Calculated properties

* thermal ALD of Ir on Ir(111) from Ir(EtCp)(cod), then O2, then H2, doses: 10 Pa for 2 s then 100 Pa for 10 s then 100 Pa for 10 s, with 5 s purges, cod: 1,5-cyclooctadiene: a mean-field microkinetic model on optB88-vdW//rev-vdW-DF2 (worse than guessing on published processes) (remark: this model missed its lab check; the model has no sink for the precursor's carbon, so any that stays limits growth; no growth of Ir, with solid C favoured; that may be false, as this functional puts deposition too far uphill) net per-cycle Ir growth at 200 °C 0.00 atoms/nm²